DFT results

## tetragonal AgTe2Se3 [#139]
r2SCAN+rVV10 results
daylight through a 10 nm film: 24 %

## RbHPo [Amm2]
r2SCAN+rVV10 results
daylight through a 10 nm film: 76 %

## rhombohedral SnHfS2 [#166]
DFT-r2SCAN results
daylight through a 10 nm film: 51 %

## tetragonal Cu2SrAs2 [#139]
DFT-r2SCAN results
daylight through a 10 nm film: 38 %

## monoclinic AuSiTe [#12]
r2SCAN+rVV10 results
daylight through a 10 nm film: 32 %

## monoclinic SrAt3 [#11]
r2SCAN+rVV10 results
daylight through a 10 nm film: 79 %

## tetragonal In2YF4 [#139]
DFT-r2SCAN results
daylight through a 10 nm film: 76 %

## orthorhombic Y2Te5 [#63]
r2SCAN+rVV10 results
daylight through a 10 nm film: 58 %